First-principles data

formula; symmetry; functional; crystallographic density D_x [g/cm³]; energy relative to competing phases [meV per atom]; cohesive energy [eV atom⁻¹]; density of states at the Fermi level [per eV per atom]
Sc3Rh5In2; R-3m; DFT-r2SCAN; 8.92; 2; 5.36; 0.20
Li2VCoAs2; P-4m2; DFT-PBE; 4.95; 22; 3.80; 0.34